DFT results

Calculations on Gd2Ti4O11 (C2/c) (at 600 K) with r²SCAN yield a phonon frequency below which 50% of the heat is carried for a grain size of 100 nm of 60 cm⁻¹ and a phonon frequency below which 90% of the heat is carried for a grain size of 100 nm of 319 cm⁻¹.
With HSE06, we obtain for Rb2Li5B7O14 (Ama2) an electronic dielectric constant of 2.40, a refractive index of 1.55, a n_max − n_min of 0.023, a sub-gap reflectivity R of 0.046 and an αe of 23.2 Å³ per formula unit.
With r2SCAN+U, we obtain for SrMnTeO6 (P312) a formation energy relative to the convex hull of 0.0 meV per atom, a mass density of 5.01 g cm⁻³ and an E_form (SOC) of -2.050 eV/atom.
Calculations on Cu3Au-type NbIr3 (at 600 K) with r²SCAN yield a median mean free path of heat carriers of 18 nm, a median group velocity vg of the heat carriers of 2.0 km s⁻¹ and a median relaxation time τ of the heat carriers of 9.9 ps.
Calculations on MgNi2O3 (Immm) with r2SCAN+U yield a formation energy relative to the convex hull of 3 meV per atom and a mass density of 5.72 g cm⁻³.
With r2SCAN and PBEsol+U, we obtain for MnIn2Zr2S6 (C2/m) (remark: has imaginary modes) a static k value of 52.
With r2SCAN+SOC, we obtain for p-type transport in Sr4SnSe5 (I4) a thermoelectric power (TEP) at 900 K with doping of 1e+18 per cubic centimetre of 676 μV K⁻¹, a thermoelectric power (TEP) at 900 K with doping of 1e+19 per cubic centimetre of 478 μV K⁻¹, a thermoelectric power (TEP) at 900 K with doping of 1e+20 per cubic centimetre of 278 μV K⁻¹ and a thermoelectric power (TEP) at 900 K with doping of 1e+21 per cubic centimetre of 63 μV K⁻¹.
With r²SCAN, we obtain for Lu15YO24 (C2) (remark: signs depend on the cell's orientation) an e34 component of the piezoelectric stress tensor of 0.00 C m⁻² and an e36 component of the piezoelectric stress tensor of -0.01 C m⁻².
With r2SCAN+rVV10, we obtain for EuIBr (Pnma) (at 600 K) a 50% quantile of the κL-weighted phonon frequency distribution of 35 cm⁻¹ and a 90% quantile of the κL-weighted phonon frequency distribution of 73 cm⁻¹.
Calculations on Sr5Mn5O13 (P4/m) (at 600 K) with r2SCAN+U yield a lattice thermal conductivity (κl) along [100] of 2.1 W/(m K), a lattice contribution to the b-axis thermal conductivity of 2.1 W/(m K) and a κ_lat (c axis) of 3.0 W/(m K).
With r²SCAN, we obtain for Cu2V2O7 (P-1) (at 600 K) a κL along a in a single 100 nm grain of 1.9 W/(m K), a b-axis lattice thermal conductivity of a single 100 nm grain of 1.4 W/(m K) and an intragrain lattice thermal conductivity along c for a grain size of 100 nm of 1.6 W/(m K).
Calculations on CrTaO4 (I41md) (at 600 K) with r2SCAN+U yield a third-order anharmonic force in classically sampled thermal configurations as a percent of the harmonic force of 19, a 4ph percentage of the scattering rate of heat-carrying modes of 8 and an off-diagonal contribution to lattice thermal conductivity in percent of 8.